DFT results

amorphous Ta72Ti18N10, melt-quenched | LDA on PBEsol geometries (remark: a learned potential made the glass) | electronic density of states at the Fermi energy 0.86 states/(eV atom)
Al3Hf (space group I4/mmm), free-standing 1.49 nm diameter [100] nanowire, D022 structure, 40 atoms per repeat, as Al30Hf10 | PBEsol on rescaled r²SCAN geometries (remark: partly reconstructed from the ideal cut; functionals differ widely on its moments) | N(E$_{F}$) 0.664 states/(eV atom)
TiSi2 (space group Fddd), free-standing 0.87 nm thick (111) film, with a the shortest axis and c the longest, 14 atomic layers, both faces Si-terminated and cut 0.28 Å above the next Si layer, with 4.4 O atoms/nm² adsorbed in an ordered layer on the top face | RPBE on rescaled r²SCAN geometries (remark: partly reconstructed from the ideal cut) | DOS at E$_{F}$ per conductor atom 0.536 states/(eV atom)
iridium (Ir) (space group Fm$\bar{3}$m), random distribution of Ti on the Ir sublattice, 2.9 defects per 100 lattice sites | PBEsol | N(E$_{F}$) 0.88 states/(eV atom)
titanium (Ti) (space group P6$_{3}$/mmc), freestanding (10$\bar{1}$0) thin film (t = 1.27 nm), 10 atomic layers, Ti termination top and bottom, bulk-truncated d$_{12}$ = 0.85 Å | PBEsol on rescaled r²SCAN geometries (remark: functionals differ widely on its moments) | N(E$_{F}$) 1.43 states/(eV atom)
copper (Cu) (space group Fm$\bar{3}$m), random distribution of Mn on the Cu sublattice, c = 2.9/100 per lattice site, FM starting guess | LDA on PBEsol geometries (remark: from only two cells) | N(E$_{F}$) 0.35 states/(eV atom)
ditantalum nitride (Ta$_{2}$N) (space group P$\bar{3}$m1), isolated [2$\bar{1}$$\bar{1}$0] wire in vacuum, 0.58 nm in diameter,, 6 atoms per unit cell, composition Ta$_{4}$N$_{2}$ | r²SCAN (remark: magnetic here, unlike the bulk, perhaps spuriously) | N(E$_{F}$) 0.429 states/(eV atom)
AlSc (space group Pm$\bar{3}$m), freestanding (110) thin film (t = 0.72 nm), 3-atomic-layer-thick film | PBEsol on rescaled r²SCAN geometries | N(E$_{F}$) 1.14 states/(eV atom)
amorphous Ru72Ta18N10, melt-quenched | LDA on PBEsol geometries (remark: a learned potential made the glass) | electronic density of states at the Fermi energy 0.84 states/(eV atom)
trinickel silicide (Ni$_{3}$Si) (space group Pm$\bar{3}$m), random distribution of Ni on the Si sublattice, defect concentration 23% on the Si sublattice, 5.8 per 100 sites overall, FM starting configuration | LDA on PBEsol geometries | N(E$_{F}$) 1.3 states/(eV atom)
amorphous Ti54Al36O10, melt-quenched | LDA on PBEsol geometries (remark: a learned potential made the glass) | electronic density of states at the Fermi energy 0.87 states/(eV atom)
titanium trialuminide (Al$_{3}$Ti) (space group I4/mmm), isolated [110] wire in vacuum, 0.86 nm in diameter,, D0₂₂ structure, 20 atoms per repeat, Al$_{15}$Ti$_{5}$ | r²SCAN (remark: magnetic here, unlike the bulk, perhaps spuriously; a lower magnetic state may have been missed) | N(E$_{F}$) 0.366 states/(eV atom)
zirconium trialuminide (Al$_{3}$Zr) (space group I4/mmm), isolated [110] wire in vacuum, 0.56 nm in diameter,, D0₂₃ structure, repeat unit Al$_{6}$Zr$_{2}$ (8 atoms) | RPBE on rescaled r²SCAN geometries (remark: partly reconstructed from the ideal cut) | N(E$_{F}$) 0.484 states/(eV atom)
Mo2N (space group I41/amd), free-standing 1.12 nm thick (101) film, 18 atomic layers, both faces Mo-terminated and cut 0.94 Å above the next Mo/N layer | PBEsol + non-self-consistent spin-orbit coupling on rescaled r²SCAN geometries | N(E$_{F}$) 0.694 states/(eV atom)
trichromium silicide (Cr$_{3}$Si) (space group Pm$\bar{3}$n), random vacancies on the Cr sublattice, defect concentration 8% on the Cr sublattice, 6.2 per 100 sites overall, FM starting configuration | PBEsol (remark: from only one cell) | N(E$_{F}$) 0.77 states/(eV atom)
Nb3Al (space group Pm-3n), free-standing 0.86 nm diameter [110] nanowire, 24 atoms per repeat, as Al6Nb18 | PBEsol + non-self-consistent spin-orbit coupling on rescaled r²SCAN geometries (remark: functionals differ widely on its moments; run without spin, though it may be magnetic) | N(E$_{F}$) 1.06 states/(eV atom)
amorphous Mo36Si54C10, melt-quenched | LDA on PBEsol geometries (remark: some light atoms bonded to each other; a learned potential made the glass) | electronic density of states at the Fermi energy 0.44 states/(eV atom)
dinickel silicide (Ni$_{2}$Si) (space group Pnma), isolated [100] wire in vacuum, 0.64 nm in diameter,, 15 atoms per unit cell, composition Ni$_{10}$Si$_{5}$ | PBEsol on rescaled r²SCAN geometries (remark: partly reconstructed from the ideal cut; functionals differ widely on its moments) | N(E$_{F}$) 0.840 states/(eV atom)
rhenium (Re) (space group P6$_{3}$/mmc), freestanding (10$\bar{1}$1) thin film (t = 1.9 nm), 18 atomic layers, Re termination top and bottom, bulk-truncated d$_{12}$ = 0.35 Å | PBEsol on rescaled r²SCAN geometries | N(E$_{F}$) 0.849 states/(eV atom)
nickel (Ni) (space group Fm$\bar{3}$m), isolated [100] wire in vacuum, 0.73 nm in diameter,, periodic cell containing 14 atoms | RPBE on rescaled PBEsol geometries (remark: a lower magnetic state may have been missed) | N(E$_{F}$) 1.83 states/(eV atom)
zirconium disilicide (ZrSi$_{2}$) (space group Cmcm), random distribution of C on the Si sublattice, 9% of Si sites, equivalent to 5.9 per 100 total lattice sites | r²SCAN on PBEsol geometries | N(E$_{F}$) 0.23 states/(eV atom)
amorphous Ta72Al18N10, melt-quenched | LDA on PBEsol geometries (remark: a learned potential made the glass) | electronic density of states at the Fermi energy 0.65 states/(eV atom)
hafnium nitride (HfN) (space group Fm$\bar{3}$m), freestanding (111) thin film (t = 1.69 nm), atomic layers: 13, termination: Hf on both faces | PBEsol + non-self-consistent spin-orbit coupling on rescaled r²SCAN geometries (remark: functionals differ widely on its moments) | N(E$_{F}$) 0.490 states/(eV atom)
tungsten (W) (space group Im$\bar{3}$m), random distribution of As on the W sublattice, 3.0 defects per 100 lattice sites | LDA on PBEsol geometries | N(E$_{F}$) 0.47 states/(eV atom)
purple plague (AuAl$_{2}$) (space group Fm$\bar{3}$m), freestanding (110) thin film (t = 0.21 nm), 1-atomic-layer slab | r²SCAN | N(E$_{F}$) 0.866 states/(eV atom)
iridium monosilicide (IrSi) (space group Pnma), freestanding (100) thin film (t = 1.94 nm), 21-atomic-layer slab, Si-terminated on both sides, unrelaxed spacing of 1.00 Å to the subsurface Ir layer | PBEsol on rescaled r²SCAN geometries | N(E$_{F}$) 0.427 states/(eV atom)
diplatinum silicide (Pt$_{2}$Si) (space group I4/mmm), freestanding (112) thin film (t = 1.22 nm), 6-atomic-layer-thick film | r²SCAN | N(E$_{F}$) 0.264 states/(eV atom)
Zr3Al (space group Pm-3m), randomly placed Zr vacancies, 5.8 per 100 lattice sites, or 8% of the Zr sites | r²SCAN on PBEsol geometries | N(E$_{F}$) 0.77 states/(eV atom)
rhodium aluminide (RhAl) (space group Pm$\bar{3}$m), random distribution of Si on the Al sublattice, 24% of Al sites, equivalent to 11.8 per 100 total lattice sites | r²SCAN on PBEsol geometries (remark: a cell changed shape, which a film might not allow) | N(E$_{F}$) 0.42 states/(eV atom)
rhodium metal (Rh) (space group Fm$\bar{3}$m), random distribution of Ru on the Rh sublattice, 25.0 defects per 100 lattice sites | r²SCAN on PBEsol geometries | N(E$_{F}$) 1.1 states/(eV atom)
a-Ir$_{45}$Ta$_{30}$N$_{25}$, liquid-quenched | LDA on PBEsol geometries (remark: a learned potential made the glass) | electronic density of states at the Fermi energy 0.50 states/(eV atom)
tantalum carbide (TaC) (space group Fm$\bar{3}$m), freestanding (111) thin film (t = 1.16 nm), atomic layers: 9, termination: Ta on both faces | RPBE on rescaled r²SCAN geometries | N(E$_{F}$) 0.411 states/(eV atom)